Simulation summary

Crystal	Symmetry	System	Functional	Remark	Result
freestanding (001)-oriented HfO₂ thin film 6 cation layers thick, cut from the ferroelectric orthorhombic Pca2_1 phase	-	polar axis along c, uptake of 1 HCl per face per 26 Å² cell, face polarity as cut	LDA on r²SCAN+rVV10 geometries	not checked against measurements; the film left that phase as it relaxed, and what it became depends on the search; sensitive to the arrangement of H	vacuum level of the positively polarized surface relative to the negatively polarized surface 0.57 eV
the gas-phase dissociation GeH3(SiMe3) → GeH3 + SiMe3	-	-	B2GP-PLYP-D3(BJ)//ωB97X-D3(BJ)	not checked against measurements	ΔE_diss(0 K) 3.27 eV
intermediate in the aqueous oxidation of the Si-C bond of Si(OSiH3)3-CH3 (a cluster model of a low-k organosilicate) by peracetic acid	-	3 further explicit waters, etchant at 1 mol/L, multistep oxidation; at this point: adduct	ωB97M-V/SMD//B3LYP-D4	-	bond order (Wiberg) of the Si–C linkage to the departing fragment 0.79; IAO atomic charge at the Si centre 1.76 e; charge of the departing C atom in the intrinsic atomic orbital basis -0.91 e
electron-attachment-induced fragmentation of vapor-phase NbF₂Cl into NbFCl⁻ and neutral F	-	-	PBE0-D3(BJ)//ωB97X-D3(BJ)	not checked against measurements; a ground state's spin is unsure	E_th (thermochemical, 0 K) 4.84 eV
monoclinic Ga₂O₃	-	point defect Cr_Ga, charge +2, spin 1/2, on the Ga site with 4 O at a mean 1.84 Å, about Cs symmetry, nucleus: Ga with 6 O at 1.91 to 2.13 Å, 3.44 Å from the atom with the most spin, mean of 2 alike	PBEsol on HSE06 geometries	-	⁶⁹Ga quadrupolar coupling constant C_Q 17.4 MHz; spin-up minus spin-down electron count in the atom's Voronoi cell 0.007 electrons
Si(100)-(2×1), with one H on each dimer atom	-	etch step (*Si)2(*SiH)GeH + H(g) → (*Si)(*SiH)GeH2 + *Si• (H• breaking the Ge-Si back bond, from the Ge side; Ge in place of the reacting Si atom), 1.18 nm² cell	r²SCAN+rVV10	-	ZPE correction to the reaction energy (separated reactants → product) 0.18 eV
hydroxylated bixbyite Y₂O₃(111) with 3.1 bridging OH/nm²	-	reaction O-H* + SiMe3(NMe2) → O-SiMe3* + HNMe2 (first ligand exchange), surface supercell of 1.94 nm²	ωB97M-V//r²SCAN+rVV10	not checked against measurements	adsorption energy of the reactant before it reacts (negative values mean binding) -0.85 eV; energy change on going from the separated reactants to the separated products -1.12 eV; reaction energy from separated reactants to adsorbed products, before desorption -2.14 eV; desorption energy E_des (gaseous product) 1.02 eV
gaseous MnH2	-	name: manganese dihydride	B2GP-PLYP-D3(BJ)//ωB97X-D3(BJ)	not checked against measurements; spin-contaminated	electron affinity (vertical) 0.04 eV; adiabatic electron affinity (EA_a) 0.05 eV; anion VDE 0.04 eV
gaseous C3F8	-	name: octafluoropropane	ωB97X-D3(BJ)	-	zero-point vibrational energy 1.148 eV
a-In–Ga–Zn–O with cation ratio In:Ga:Zn = 1:1:4	-	O atom (bonded to 2 Ga and 1 Zn; 2.85 Å from the defect) at interstitial H (charge -1; as a hydroxyl; nearest metals Zn at 2.4 Å, Zn at 2.6 Å, Zn at 2.6 Å, Ga at 2.7 Å and In at 2.7 Å)	LAK on r²SCAN geometries	such values missed their lab check; a learned potential made the glass; the structure isn't a minimum in HSE06; it may ionize in a larger cell; metals trap two of the electrons, and in HSE06 such forms are almost never as stable as charge +1	C_Q(¹⁷O) 4.13 MHz
β-Si3N4	P63/m	P on Si's site next to a vacancy of N, in its lowest form at each charge	HSE06	not checked against measurements	relaxation volume of the defect with charge 0 -3.8 Å³; dE_f/dε for biaxial strain in the (001) plane, tension positive, q = 0 229 meV/%; minimum ∂E_form/∂ε over orientations, uniaxial tension along [100] with lateral relaxation, charge state 0 29 meV/%; maximum ∂E_form/∂ε over orientations, uniaxial tension along [100] with lateral relaxation, charge state 0 97 meV/%
rearranged OH-bearing amorphous SiO₂ slab with 1.4 F atoms per nm² in place of OH	-	reaction OH(surface) + 1/2 F2(g) → F(surface) + 1/2 O2(g) + 1/2 H2(g), cell area 1.45 nm²	rev-vdW-DF2//r²SCAN+rVV10	not checked against measurements; one patch of a glass that a learned potential made	cumulative average reaction energy up to this coverage, starting from zero -0.63 eV
w-Al₀.₈₃Sc₀.₁₇N:In with In at 8.33% of cation sites	-	unstressed, disorder represented by a single Al₃₆Sc₈In₄N₄₈ quasirandom cell	LDA	-	static k value perpendicular to the c-axis at fixed strain 9.26; c-axis static dielectric constant, strain-clamped 11.58
a-In–Ga–Zn–O with cation ratio In:Ga:Zn = 2:1:1	-	O atom (bonded to 1 In, 2 Ga and 1 Zn; 2.75 Å from the defect) at an O vacancy (charge 0; the missing O was bonded to 2 In and 1 Ga; nearest metals Ga at 1.6 Å, In at 1.9 Å, In at 2.6 Å, Zn at 2.7 Å and Zn at 2.9 Å)	HSE06 on r²SCAN geometries	such values missed their lab check; a learned potential made the glass	C_Q(¹⁷O) -3.19 MHz
clean Ru(0001) surface	-	reaction RuCp2 → C10H9Ru* + H* (by C-H scission; RuCp2 = bis(cyclopentadienyl)ruthenium) at a full inhibitor layer of butanal (bound by butanal → C4H7O* + ½ H2; 3.8 per nm²), 1.57 nm² slab cell, gas phase at 10 Pa	transition-state theory on rev-vdW-DF2//r²SCAN+rVV10	not checked against measurements; the inhibitors move aside, over an unknown barrier; with estimated vibrations	Arrhenius activation energy of the reaction from the adsorbed state at 250 °C 1.69 eV; decadic logarithm of the rate coefficient in s⁻¹ for reaction out of the adsorbed state at 250 °C -4.2; log10 of the reverse rate constant in s⁻¹ at 250 °C 0.3; log10 of the reactive sticking coefficient at 250 °C -15.7
cubic LiRhAl₂	Fm3̄m	orientation-averaged, single crystal, diffuse surface scattering (p = 0)	PBEsol + a Boltzmann size-effect model	not checked against measurements; its bulk resistivity comes from a calculation that missed its lab check	film resistivity ρ at t = 5 nm, T = 295 K 16.2 μΩ·cm; film resistivity ρ at t = 10 nm, T = 295 K 12.3 μΩ·cm; film resistivity ρ at t = 20 nm, T = 295 K 10.2 μΩ·cm; film resistivity ρ at t = 50 nm, T = 295 K 9.02 μΩ·cm
pristine (1̄11) facet of m-ZrO₂	-	surface Zr atom (bonded to 7 O, and to Cl of the adsorbate; 1.4 Å below the adsorbate-free surface's top heavy atom) beside the adsorbed product of the step HfCl3* → HfCl2* + Cl* (earlier: HfCl4 dissociates at its bond to Cl), adsorbate coverage of 0.75 per nm²	HSE06 ΔSCF on r²SCAN+rVV10 geometries	its lab check passed, but had no case like this; its calibration, in a metal, may not carry over; the product may have lower forms; less sure for a transition metal in a compound	Zr 3d5/2 BE (vs. E_vac of the adsorbate-free surface, one-point calibration to experiment) 186.75 eV
Σ7 (321)[-111] symmetric tilt grain boundary in bcc W	-	pulled along its normal at 0 K with the lateral lattice held, 60-site bicrystal 5.5 Å across at its narrowest with boundaries 13 Å apart, 450 eV cutoff, strain counted from the clean bicrystal's length	r2SCAN	-	distance between the W-W neighbours that the load stretches most (at the highest stress) 3.27 Å; radius of the largest void, to the nearest nucleus (at the highest stress) 2.4 Å; largest lateral slip between neighbouring atoms (at the highest stress) 0.2 Å
Cu₂O(100) with 5.6 bridging OH per 100 Å² (model for the native oxide on copper)	-	reaction O-[C6H11]* + HfCl4 → O-HfCl3* + [C6H11]Cl at a full inhibitor layer of 3-hexyne (bound by hexyne + H* → C6H11*; 2.8 per nm²), less one molecule per cell,, 1.43 nm² slab cell, gas phase at 10 Pa	transition-state theory on HSE06-D3(BJ)//r²SCAN+rVV10	not checked against measurements; a higher saddle may lie on the way; a surface atom is drawn up, over an unknown barrier; an unconfirmed saddle; other bonds change too; with estimated vibrations	log10 of net reaction events per site per second at 150 °C, disregarding competing reactions -32.1; log10 of net reaction events per site per second at 250 °C, disregarding competing reactions -24.8; log10 of net reaction events per site per second at 350 °C, disregarding competing reactions -20.8
cubic Ni₃Si	Pm3̄m	bound C–vacancy pair, with the vacancy on the Si site,, C with 4 Ni neighbors, incl. vacancy formation, μ_C from diamond, μ_Si from pure Si	PBEsol on rescaled r²SCAN geometries	not checked against measurements	solution energy E_sol excluding zero-point energy 4.65 eV
amorphous InGaZnO4 of low density (4.75 g/cm³)	-	O atom (bonded to 2 In and 2 Ga; 3.16 Å from the defect) at interstitial H (charge -1; as H on metal; nearest metals Ga at 1.6 Å, In at 2.6 Å, Zn at 2.7 Å, In at 3.4 Å and Ga at 3.6 Å)	HSE06 on r²SCAN geometries	such values missed their lab check; a learned potential made the glass; usually not the lowest form at this charge; the sign means little, as η is near 1	C_Q(¹⁷O) 3.75 MHz
Pca21-phase Hf₀.₅Zr₀.₅O₂ with Nb on 12.5% and vacancies on 3.12% of the cation sites, the vacancies compensating the dopant charge	-	unstressed, disorder represented by a single Zr₁₄Hf₁₃Nb₄O₆₄ quasirandom cell	HSE06	-	mean static dielectric constant at fixed strain 25.6; ε_aa(0) at fixed strain, a being the long axis 21.7; static relative permittivity ε_r along the b axis at constant strain 26.1; static k value along the polar c axis at fixed strain 28.9
unimolecular gas-phase decomposition of As(SH)₃ to As(SH)₂ + SH	-	-	ωB97M-V//ωB97X-D3(BJ)	not checked against measurements	ΔE_diss(0 K) 2.44 eV
host-network oxygen near the interface of a-InGaZnO₄ covered by a-SiO₂	-	3.2 Å into the amorphous SiO2 from interface 1, total charge +1, reaction: O-H → H on another O, sought towards the channel's middle	r²SCAN + transition-state theory with a kT/h prefactor	one path at one site in one model; may include a change elsewhere in the stack; not checked against measurements	base-10 logarithm of the zero-point-corrected forward rate in s⁻¹ at 125 °C 5.3; base-10 logarithm of the zero-point-corrected forward rate in s⁻¹ at 400 °C 8.6; log10 of the reverse-reaction rate per second with zero-point vibrational energy correction, 125 °C -9.5; log10 of the reverse-reaction rate per second with zero-point vibrational energy correction, 400 °C -0.1
Y-doped, O-deficient tetragonal Hf₀.₅Zr₀.₅O₂ (P42/nmc) with Y on 12.5% of cation sites and compensating vacancies on 3.12% of O sites	-	coherent with the (111) plane of the polar phase at 0% biaxial strain, in its own most stable orientation, one SQS supercell (Hf₁₄Zr₁₄Y₄O₆₂)	PBEsol	not checked against measurements; the tetragonal cell is distorted, and is tetragonal only on average	calculated energy gap (counting any defect levels) 3.8 eV
reaction RhCp(CO)2(g) + 5/4 O2(g) → Rh(s) + 3/4 CpH(g) + CO2(g) + 9/4 CO(g) + 1/4 H2O(g)	-	-	CCSD(T) with measured sublimation enthalpies	-	heat of reaction at 298 K (ΔH) -4.65 eV
rhombohedral LiTaO₃	R3c	LiNbO₃-type phase, under pure shear stress on (011̄2) along [01̄11]	RPBE	-	true shear stress τ at γ = 14% 8.17 GPa
TaN	P-62m	F trapped at a vacancy of N	RPBE on rescaled r²SCAN geometries	not checked against measurements	common logarithm of the vacancy content per matrix atom that puts half of the F in F–vacancy complexes at 100 °C -4.7; common logarithm of the vacancy content per matrix atom that puts half of the F in F–vacancy complexes at 400 °C -3.1; common logarithm of the vacancy content per matrix atom that puts half of the F in F–vacancy complexes at 800 °C -2.4
clean Ir(111) surface	-	C atom (bonded to O and W; one of 4 alike) of intact adsorbed W(CO)6, adsorbate coverage of 0.98 per nm²	r²SCAN on r²SCAN+rVV10 geometries	at best metastable, as a reacted form is lower	Bader atomic charge q(C) in the electronic ground state 0.87 e; final-state partial charge on C from Bader analysis, including the charge of the core hole 0.24 e; gain in QTAIM electron population of the adsorbate due to the core hole (exaggerates the charge transfer) 0.88; highest minus lowest initial-state C 1s core-level shift (CLS) among like atoms 0.17 eV
the reaction CNH* → CN* + H* on Co/Si-terminated CoSi(100)	-	-	optB88-vdW//rev-vdW-DF2	the same calculation in rev-vdW-DF2 missed its lab check	activation barrier relative to the adsorbed reactant 1.10 eV
the gas-phase dissociative electron attachment e⁻ + HfCl4(OH2) → HfCl3(OH2)⁻ + Cl	-	-	r²SCAN-D4//ωB97X-D3(BJ)	not checked against measurements	E_th (thermochemical, 0 K) 4.23 eV
a-GaZnO (Ga:Zn = 1:5)	-	Zn atom (bonded to 4 O; 4.00 Å from the defect) at an O vacancy holding one H (charge +1; as H on metal; the missing O was bonded to 1 Ga and 3 Zn; nearest metals Zn at 1.5 Å, Zn at 2.1 Å, Zn at 2.1 Å, Ga at 2.4 Å and Zn at 3.4 Å)	r2SCAN	such values missed their lab check; a learned potential made the glass	electric quadrupole interaction constant C_Q(⁶⁷Zn) 30.1 MHz; quadrupole asymmetry parameter η 0.54